Relaxed structures from a DFT study of these cases:
- the reaction Sc(acnac)* + F* + Hacnac(g) → Sc(acnac)2* + HF(g) (acnac = 4-iminopent-2-en-2-olate) at a top Sc atom (originally bonded to 5 F) on ScF3(100) at its fivefold site
- the reaction Sc(acnac)2* + F* → Sc vacancy + ScF(acnac)2(g) (acnac = 4-iminopent-2-en-2-olate) at a top Sc atom (originally bonded to 5 F) on ScF3(100) at its fivefold site
- the reaction Sc* + 3 F* → Sc vacancy + ScF3(g) at a top Sc atom (originally bonded to 5 F) on ScF3(100) at its fivefold site
- the reaction Sc* + 3 F* + 2 Hacnac(g) → Sc vacancy + ScF(acnac)2(g) + 2 HF(g) (acnac = 4-iminopent-2-en-2-olate) at a top Sc atom (originally bonded to 5 F) on ScF3(100) at its fivefold site
- the etch reaction ScF3(s) + 2 Hacnac(g) → ScF(acnac)2(g) + 2 HF(g) (acnac = 4-iminopent-2-en-2-olate) of bulk ScF3 (Pm-3m)
- a top Sc atom (originally bonded to 5 F) carrying 1 acnac (the surface has 1 F fewer; acnac = 4-iminopent-2-en-2-olate) on ScF3(100) at its fivefold site
- a top Sc atom (originally bonded to 5 F) carrying 2 acnac (the surface has 2 F fewer; acnac = 4-iminopent-2-en-2-olate) on ScF3(100) at its fivefold site

They can include metastable forms and reference structures, such as a clean host or a free molecule. Learned potentials proposed many of the starting structures, and made any amorphous part.

A slab (C10F88H16N2O2Sc30), relaxed in r2SCAN+rVV10 with the first 35 atoms held:
148
Lattice="12.7155 0 0 0 12.7155 0 0 0 32.5" pbc="T T F"
F 8.837 1.39 6.002
F 1.21 3.934 6.002
F 6.298 6.477 6
F 11.379 9.02 6.001
F 3.749 11.561 6.002
Sc 8.912 1.263 7.825
Sc 1.282 3.806 7.824
Sc 6.368 6.349 7.822
Sc 11.455 8.892 7.823
Sc 3.825 11.435 7.824
F 10.866 0.598 7.906
F 0.639 1.844 7.917
F 3.237 3.141 7.907
F 5.725 4.387 7.915
F 8.323 5.684 7.906
F 10.812 6.931 7.918
F 0.694 8.227 7.903
F 3.183 9.474 7.919
F 5.78 10.771 7.904
F 8.268 12.017 7.918
F 4.487 0.663 8.087
F 6.963 1.904 8.101
F 9.573 3.205 8.089
F 12.049 4.447 8.099
F 1.943 5.748 8.091
F 4.419 6.989 8.096
F 7.029 8.292 8.088
F 9.506 9.533 8.1
F 12.117 10.835 8.087
F 1.877 12.076 8.102
Sc 0.005 0.001 8.293
Sc 5.091 2.544 8.293
Sc 10.177 5.087 8.293
Sc 2.548 7.63 8.292
Sc 7.634 10.173 8.293
F 9.003 1.132 10.024
F 1.343 3.701 9.987
F 6.422 6.214 9.976
F 11.504 8.786 9.966
F 3.899 11.331 9.964
F 12.602 0.14 10.211
F 5.012 2.682 10.203
F 10.045 5.23 10.2
F 2.489 7.755 10.207
F 7.589 10.397 10.198
F 12.04 4.38 11.842
F 6.95 8.3 11.808
F 6.953 1.825 11.868
Sc 6.386 6.354 11.94
Sc 11.454 8.882 11.915
Sc 3.808 11.447 11.91
F 1.871 12.002 11.945
F 4.365 0.668 12.003
Sc 8.882 1.254 12
F 9.489 3.183 12.05
Sc 1.271 3.81 11.961
F 1.863 5.749 12.038
F 4.443 6.921 12.034
F 9.512 9.466 12.038
F 12.011 10.821 12.007
F 3.218 3.265 12.134
F 0.712 1.872 12.219
Sc 5.099 2.542 12.246
F 5.83 4.422 12.206
Sc 10.195 5.06 12.245
F 8.304 5.766 12.217
F 10.883 6.965 12.177
F 0.661 8.325 12.18
F 3.254 9.523 12.163
Sc 7.617 10.15 12.218
F 5.732 10.877 12.192
F 10.814 0.677 12.317
Sc 2.563 7.622 12.261
F 8.33 12.031 12.289
Sc 12.711 12.707 12.262
F 8.636 1.449 14.049
F 0.901 4.027 13.969
F 6.455 6.739 13.962
F 11.4 8.964 13.989
F 3.71 11.554 13.991
F 5.471 2.163 14.178
F 10.335 4.971 14.214
F 2.623 7.616 14.22
F 7.494 9.854 14.182
F 0.18 12.483 14.213
F 3.056 2.964 14.783
F 5.201 4.662 14.945
F 8.068 12.033 15.723
F 10.746 0.536 15.777
Sc 1.471 3.719 15.84
Sc 6.296 6.174 15.832
Sc 4.757 2.922 15.934
Sc 11.419 8.846 15.891
Sc 3.717 11.515 15.902
Sc 8.87 1.128 16.01
F 8.24 5.635 16.007
F 0.743 1.852 16.091
F 1.957 5.655 16.104
F 0.585 8.261 16.122
F 9.496 9.425 16.122
F 4.112 0.729 16.196
F 9.429 3.054 16.212
F 3.229 9.586 16.151
Sc 7.532 10.074 16.205
F 12.213 4.305 16.332
Sc 10.249 4.958 16.307
F 4.515 6.955 16.316
F 10.829 6.972 16.259
Sc 2.564 7.607 16.336
F 11.97 10.705 16.323
F 5.62 10.929 16.309
Sc 12.659 12.686 16.297
F 6.926 8.124 16.398
F 1.851 11.915 16.42
H 6.244 0.732 16.633
N 6.459 1.697 16.886
F 3.154 3.401 17.122
O 5.976 4.44 17.177
O 7.975 10.648 18.049
F 12.431 0.174 18.128
N 9.224 0.922 18.175
C 6.464 1.784 18.226
F 9.973 4.982 18.154
F 2.466 7.677 18.179
H 9.365 1.917 18.364
C 6.47 4.262 18.36
H 9.299 8.444 18.559
H 6.692 12.386 18.565
H 7.842 5.818 18.702
C 6.608 3.001 18.916
C 8.954 10.526 18.895
C 6.259 0.548 19.04
H 6.135 6.284 18.959
H 5.177 0.399 19.134
C 6.874 5.491 19.101
C 9.739 0.25 19.174
C 9.168 9.127 19.403
C 9.731 11.549 19.384
H 8.266 8.796 19.926
H 6.661 0.653 20.047
H 6.826 2.947 19.974
H 10.459 2.084 20.062
H 10.02 9.043 20.074
H 7.008 5.303 20.164
H 10.431 11.239 20.15
H 11.472 0.659 20.329
C 10.443 1.013 20.264
H 9.964 0.831 21.229

A slab (C10F88H16N2O2Sc30), relaxed in r2SCAN+rVV10 with the first 35 atoms held:
148
Lattice="12.7155 0 0 0 12.7155 0 0 0 32.5" pbc="T T F"
F 8.837 1.39 6.002
F 1.21 3.934 6.002
F 6.298 6.477 6
F 11.379 9.02 6.001
F 3.749 11.561 6.002
Sc 8.912 1.263 7.825
Sc 1.282 3.806 7.824
Sc 6.368 6.349 7.822
Sc 11.455 8.892 7.823
Sc 3.825 11.435 7.824
F 10.866 0.598 7.906
F 0.639 1.844 7.917
F 3.237 3.141 7.907
F 5.725 4.387 7.915
F 8.323 5.684 7.906
F 10.812 6.931 7.918
F 0.694 8.227 7.903
F 3.183 9.474 7.919
F 5.78 10.771 7.904
F 8.268 12.017 7.918
F 4.487 0.663 8.087
F 6.963 1.904 8.101
F 9.573 3.205 8.089
F 12.049 4.447 8.099
F 1.943 5.748 8.091
F 4.419 6.989 8.096
F 7.029 8.292 8.088
F 9.506 9.533 8.1
F 12.117 10.835 8.087
F 1.877 12.076 8.102
Sc 0.005 0.001 8.293
Sc 5.091 2.544 8.293
Sc 10.177 5.087 8.293
Sc 2.548 7.63 8.292
Sc 7.634 10.173 8.293
F 9.019 1.259 10.023
F 1.351 3.69 9.971
F 6.447 6.309 9.99
F 11.525 8.812 9.961
F 3.924 11.351 9.981
F 12.566 0.175 10.199
F 4.972 2.561 10.202
F 10.077 5.138 10.215
F 2.471 7.762 10.206
F 7.526 10.218 10.207
F 1.875 12.025 11.811
Sc 1.293 3.813 11.918
F 5.814 4.401 11.928
Sc 11.446 8.894 11.909
Sc 3.822 11.456 11.945
F 8.367 12.034 11.943
Sc 8.921 1.245 12.004
F 6.988 1.841 12.045
F 12.066 4.367 11.991
F 1.85 5.752 12.013
Sc 6.366 6.348 11.966
F 4.426 6.944 12.025
F 9.504 9.435 11.994
F 12.008 10.835 12.017
F 4.41 0.671 12.103
F 10.909 6.965 12.091
F 6.914 8.301 12.08
F 0.727 1.885 12.219
F 9.493 3.19 12.23
F 3.21 3.251 12.207
F 8.307 5.805 12.24
F 0.655 8.348 12.184
F 3.26 9.528 12.183
F 5.756 10.911 12.215
Sc 0.029 12.706 12.221
F 10.862 0.701 12.301
Sc 5.115 2.557 12.253
Sc 10.188 5.084 12.269
Sc 2.552 7.641 12.262
Sc 7.638 10.18 12.256
F 1.233 3.941 13.992
F 6.133 6.012 13.977
F 11.362 8.95 13.994
F 3.473 11.638 13.967
F 8.732 1.063 14.061
F 5.198 2.65 14.228
F 10.402 5.195 14.223
F 2.529 7.579 14.224
F 8.026 10.545 14.187
F 0.272 12.449 14.18
F 7.192 8.155 14.78
F 5.523 10.317 14.948
F 10.846 0.432 15.735
F 9.629 3.122 15.829
Sc 6.451 6.563 15.846
Sc 4.002 11.394 15.836
Sc 1.322 3.8 15.891
Sc 11.377 8.828 15.902
Sc 7.252 9.846 15.941
Sc 9.039 1.244 16.029
F 0.74 1.862 16.012
F 4.54 0.613 16.056
F 8.321 5.837 16.088
F 4.517 7.048 16.126
F 0.588 8.324 16.141
F 7.114 1.794 16.243
F 1.907 5.664 16.232
F 9.443 9.199 16.206
F 3.207 9.599 16.24
Sc 0.097 12.617 16.202
Sc 5.211 2.622 16.324
F 3.192 3.192 16.253
F 12.179 4.328 16.349
F 5.866 4.586 16.327
Sc 10.203 5.038 16.309
Sc 2.56 7.649 16.342
F 10.982 6.943 16.355
F 11.954 10.713 16.381
F 2.049 12.018 16.401
H 9.442 11.338 16.631
N 8.478 11.551 16.889
F 6.782 8.241 17.127
O 5.731 11.051 17.197
O 12.269 0.41 18.039
F 10.004 4.872 18.149
N 9.253 1.593 18.198
F 5.173 2.368 18.172
F 2.507 7.64 18.189
C 8.397 11.554 18.229
H 8.259 1.693 18.416
H 1.748 1.761 18.422
C 5.918 11.553 18.374
H 10.513 11.789 18.557
H 4.333 0.183 18.688
C 12.388 1.431 18.834
C 7.182 11.695 18.924
H 3.918 11.194 19.027
C 9.638 11.356 19.038
H 9.79 10.274 19.136
C 4.694 11.959 19.123
C 9.935 2.142 19.172
C 1.08 1.711 19.287
C 11.358 2.195 19.328
H 1.434 0.872 19.892
H 1.165 2.626 19.87
H 9.537 11.762 20.044
H 7.241 11.915 19.981
H 11.669 2.937 20.053
H 8.105 2.715 20.168
H 9.419 3.899 20.229
H 4.899 12.147 20.174
C 9.183 2.834 20.276
H 9.498 2.463 21.253

A slab (C10F88H16N2O2Sc30), relaxed in r2SCAN+rVV10 with the first 35 atoms held:
148
Lattice="12.7155 0 0 0 12.7155 0 0 0 32.5" pbc="T T F"
F 8.837 1.39 6.002
F 1.21 3.934 6.002
F 6.298 6.477 6
F 11.379 9.02 6.001
F 3.749 11.561 6.002
Sc 8.912 1.263 7.825
Sc 1.282 3.806 7.824
Sc 6.368 6.349 7.822
Sc 11.455 8.892 7.823
Sc 3.825 11.435 7.824
F 10.866 0.598 7.906
F 0.639 1.844 7.917
F 3.237 3.141 7.907
F 5.725 4.387 7.915
F 8.323 5.684 7.906
F 10.812 6.931 7.918
F 0.694 8.227 7.903
F 3.183 9.474 7.919
F 5.78 10.771 7.904
F 8.268 12.017 7.918
F 4.487 0.663 8.087
F 6.963 1.904 8.101
F 9.573 3.205 8.089
F 12.049 4.447 8.099
F 1.943 5.748 8.091
F 4.419 6.989 8.096
F 7.029 8.292 8.088
F 9.506 9.533 8.1
F 12.117 10.835 8.087
F 1.877 12.076 8.102
Sc 0.005 0.001 8.293
Sc 5.091 2.544 8.293
Sc 10.177 5.087 8.293
Sc 2.548 7.63 8.292
Sc 7.634 10.173 8.293
F 9.016 1.26 10.029
F 1.35 3.708 9.98
F 6.423 6.31 9.995
F 11.471 8.838 9.957
F 3.903 11.342 9.968
F 12.594 0.177 10.202
F 4.967 2.556 10.205
F 10.083 5.14 10.211
F 2.559 7.733 10.207
F 7.547 10.202 10.211
Sc 1.285 3.824 11.929
Sc 11.458 8.911 11.918
Sc 3.824 11.449 11.916
F 8.209 12.095 11.942
F 1.94 12.18 11.893
Sc 8.908 1.26 12.012
F 7.021 1.999 12.042
F 5.626 4.458 11.951
F 12.111 4.53 11.991
F 2.01 5.701 12.049
Sc 6.358 6.352 11.972
F 0.625 8.18 12.006
F 12.161 10.82 11.984
F 4.546 0.613 12.093
F 10.733 7.041 12.097
F 4.482 7.116 12.092
F 7.11 8.239 12.1
F 9.572 9.64 12.105
Sc 0.023 0.011 12.228
F 0.572 1.95 12.19
F 3.147 3.099 12.227
F 9.623 3.157 12.228
F 8.247 5.65 12.21
F 3.086 9.59 12.2
F 5.681 10.712 12.17
F 10.808 0.576 12.312
Sc 5.099 2.556 12.261
Sc 10.181 5.103 12.261
Sc 2.544 7.645 12.268
Sc 7.633 10.187 12.26
F 11.692 8.973 13.941
F 1.189 3.908 14.019
F 6.15 6.019 13.983
F 3.689 11.579 13.993
F 8.672 1.101 14.068
F 5.149 2.587 14.245
F 10.378 5.224 14.209
F 2.424 7.586 14.234
F 7.611 10.714 14.191
F 0.347 12.593 14.19
F 6.617 8.361 14.803
F 9.305 8.886 14.95
F 10.829 0.52 15.59
Sc 11.188 8.913 15.826
F 9.518 3.194 15.858
Sc 1.226 3.838 15.927
Sc 6.313 6.623 15.854
Sc 7.699 9.681 15.938
Sc 3.811 11.455 15.896
Sc 8.999 1.303 16.036
F 8.198 5.855 15.975
F 2.979 9.66 16.133
F 11.988 10.775 16.135
F 4.553 0.571 16.234
F 0.575 1.942 16.227
F 3.107 3.181 16.212
F 4.398 7.131 16.234
F 0.394 8.302 16.209
F 5.555 10.567 16.193
Sc 12.66 12.698 16.189
F 7.067 1.877 16.282
Sc 5.138 2.68 16.345
F 12.085 4.43 16.308
F 5.721 4.645 16.313
Sc 10.091 5.131 16.278
F 1.841 5.684 16.301
F 10.782 7.044 16.365
Sc 2.379 7.699 16.354
F 1.942 12.129 16.437
H 6.962 12.253 16.602
N 7.81 11.755 16.878
F 7.13 8.108 17.129
O 9.628 9.693 17.169
O 9.736 1.267 17.899
F 9.939 4.976 18.127
F 5.119 2.51 18.195
F 2.347 7.816 18.201
C 7.886 11.755 18.213
N 12.477 12.597 18.347
C 9.735 10.114 18.392
H 6.512 0.691 18.49
H 0.564 11.978 18.485
H 11.796 9.704 18.701
C 8.859 11.032 18.933
C 6.87 12.515 19.004
C 9.954 1.618 19.112
H 6.007 11.853 19.144
H 10.709 8.421 19.229
C 10.838 9.506 19.193
H 7.961 2.366 19.347
H 9.237 3.566 19.446
C 12.128 0.343 19.536
C 8.962 2.548 19.738
C 11.043 1.184 19.863
H 7.236 0.064 19.994
H 8.939 11.233 19.992
H 10.881 9.904 20.205
H 1.239 0.507 20.635
H 0.548 11.604 20.639
C 0.3 12.666 20.694
H 8.962 2.483 20.824
H 11.033 1.519 20.891
H 12.558 0.155 21.66

A slab (C10F88H16N2O2Sc30), relaxed in r2SCAN+rVV10 with the first 35 atoms held:
148
Lattice="12.7155 0 0 0 12.7155 0 0 0 32.5" pbc="T T F"
F 8.837 1.39 6.002
F 1.21 3.934 6.002
F 6.298 6.477 6
F 11.379 9.02 6.001
F 3.749 11.561 6.002
Sc 8.912 1.263 7.825
Sc 1.282 3.806 7.824
Sc 6.368 6.349 7.822
Sc 11.455 8.892 7.823
Sc 3.825 11.435 7.824
F 10.866 0.598 7.906
F 0.639 1.844 7.917
F 3.237 3.141 7.907
F 5.725 4.387 7.915
F 8.323 5.684 7.906
F 10.812 6.931 7.918
F 0.694 8.227 7.903
F 3.183 9.474 7.919
F 5.78 10.771 7.904
F 8.268 12.017 7.918
F 4.487 0.663 8.087
F 6.963 1.904 8.101
F 9.573 3.205 8.089
F 12.049 4.447 8.099
F 1.943 5.748 8.091
F 4.419 6.989 8.096
F 7.029 8.292 8.088
F 9.506 9.533 8.1
F 12.117 10.835 8.087
F 1.877 12.076 8.102
Sc 0.005 0.001 8.293
Sc 5.091 2.544 8.293
Sc 10.177 5.087 8.293
Sc 2.548 7.63 8.292
Sc 7.634 10.173 8.293
F 1.279 3.718 9.959
F 6.379 6.218 9.971
F 11.552 8.817 9.968
F 3.932 11.288 9.958
F 8.95 1.195 10.092
F 12.601 0.135 10.202
F 5.106 2.688 10.203
F 10.142 5.161 10.207
F 2.481 7.77 10.215
F 7.5 10.335 10.199
F 1.89 12.037 11.84
Sc 1.282 3.811 11.908
Sc 6.353 6.349 11.922
F 6.934 8.275 11.924
Sc 11.437 8.899 11.918
F 9.513 9.498 11.916
Sc 3.816 11.439 11.9
F 4.436 0.641 11.957
F 3.197 3.215 12.017
F 1.86 5.749 11.996
Sc 8.913 1.258 12.131
F 6.971 1.884 12.145
F 9.526 3.205 12.13
F 12.08 4.418 12.133
F 8.267 5.759 12.121
F 4.425 6.951 12.06
F 10.86 6.985 12.081
F 12.06 10.812 12.075
F 0.69 1.902 12.186
Sc 5.087 2.536 12.248
F 0.635 8.309 12.238
F 3.214 9.529 12.219
Sc 7.622 10.158 12.237
F 8.288 12.037 12.238
Sc 0.021 12.711 12.247
F 10.851 0.646 12.257
F 5.747 4.449 12.255
Sc 10.17 5.089 12.256
Sc 2.534 7.63 12.278
F 5.708 10.826 12.292
F 3.541 11.672 13.939
F 1.462 3.884 13.968
F 6.391 6.519 14.006
F 11.264 8.926 14.003
F 8.89 1.316 14.129
F 4.861 2.458 14.203
F 10.144 5.284 14.208
F 2.571 7.513 14.248
F 7.77 9.827 14.168
F 0.262 12.587 14.198
F 5.633 10.75 15.714
Sc 3.781 11.445 15.822
F 8.214 12.077 15.763
F 10.874 0.699 15.926
F 9.626 3.145 15.881
Sc 1.31 3.826 15.871
F 12.167 4.486 15.947
Sc 6.37 6.378 15.918
Sc 11.385 8.893 15.916
F 6.935 1.786 15.966
F 5.742 4.483 16.096
F 0.558 8.262 16.144
F 3.183 9.573 16.137
F 0.698 1.961 16.178
Sc 7.596 10.237 16.196
F 12.051 10.749 16.217
Sc 0.005 0.006 16.275
F 4.424 0.54 16.319
Sc 8.908 1.249 16.282
Sc 5.098 2.51 16.28
F 3.146 3.189 16.312
Sc 10.178 5.019 16.265
F 1.908 5.665 16.339
F 8.216 5.729 16.321
F 4.499 6.965 16.287
F 10.79 7.038 16.334
Sc 2.527 7.631 16.375
F 6.976 8.224 16.36
F 9.55 9.526 16.387
F 1.956 12.035 16.364
O 7.19 10.74 18.004
F 12.522 0.083 18.139
F 5.285 2.54 18.148
O 10.465 4.613 18.12
N 9.574 12.698 18.147
H 10.595 12.705 18.126
H 7.193 2.429 18.181
N 8.214 2.447 18.187
F 2.493 7.753 18.214
H 0.207 3.503 18.636
H 4.839 11.986 18.706
C 6.874 11.493 19.025
C 10.865 3.794 19.064
C 9.18 12.38 19.335
C 8.625 2.767 19.365
C 12.309 3.918 19.445
C 5.435 11.43 19.44
H 5.083 10.397 19.458
H 12.589 4.965 19.572
C 10.031 2.927 19.691
C 7.783 12.249 19.696
H 6.645 2.685 20.226
H 11.177 12.448 20.155
H 12.546 3.355 20.345
H 5.264 11.897 20.408
C 10.171 12.145 20.441
C 7.657 2.984 20.494
H 10.391 2.446 20.592
H 10.172 11.085 20.708
H 7.48 12.66 20.651
H 7.661 4.041 20.777
H 9.862 12.685 21.339
H 7.987 2.432 21.377

A molecule (C10FH16N2O2Sc), relaxed in r2SCAN+rVV10:
32
C10FH16N2O2Sc
Sc -0.708 -0.819 -0.418
F -1.838 -2.135 -1.084
O -1.091 -0.729 1.596
C -1.761 0.044 2.37
C -1.907 -0.426 3.787
C -2.325 1.243 1.966
C -2.231 1.777 0.66
C -2.847 3.132 0.441
N -1.63 1.16 -0.332
H -2.404 -1.398 3.792
H -0.916 -0.573 4.221
H -2.472 0.271 4.402
H -2.86 1.826 2.703
H -2.312 3.884 1.024
H -2.823 3.421 -0.608
H -3.883 3.139 0.785
H -1.644 1.712 -1.184
O 0.351 -0.128 -2.034
C 1.529 -0.312 -2.507
C 1.784 0.278 -3.862
C 2.531 -0.999 -1.841
C 2.394 -1.58 -0.559
C 3.621 -2.234 0.017
N 1.272 -1.567 0.123
H 2.801 0.107 -4.208
H 1.587 1.352 -3.831
H 1.081 -0.152 -4.577
H 3.495 -1.084 -2.324
H 4.44 -1.516 0.078
H 3.433 -2.64 1.009
H 3.955 -3.043 -0.635
H 1.377 -2.011 1.03

A molecule (C10FH16N2O2Sc), relaxed in r2SCAN+rVV10:
32
C10FH16N2O2Sc
Sc -0.154 1.007 0.501
F -0.057 2.82 0.89
O -2.025 0.221 0.43
C -2.916 -0.027 -0.461
C -4.201 -0.603 0.052
C -2.739 0.213 -1.812
C -1.574 0.778 -2.383
C -1.605 1.012 -3.869
N -0.51 1.101 -1.686
H -3.988 -1.523 0.601
H -4.646 0.094 0.765
H -4.912 -0.811 -0.744
H -3.553 -0.028 -2.481
H -2.406 1.708 -4.122
H -0.662 1.417 -4.235
H -1.815 0.079 -4.396
H 0.199 1.514 -2.285
O 0.409 0.026 2.204
C 1.474 -0.51 2.67
C 1.412 -0.945 4.103
C 2.626 -0.7 1.923
C 2.764 -0.336 0.566
C 4.08 -0.661 -0.088
N 1.823 0.271 -0.126
H 2.333 -1.42 4.435
H 0.576 -1.634 4.234
H 1.207 -0.075 4.73
H 3.469 -1.181 2.398
H 4.382 -1.685 0.134
H 4.036 -0.53 -1.169
H 4.858 -0.003 0.307
H 2.118 0.409 -1.087
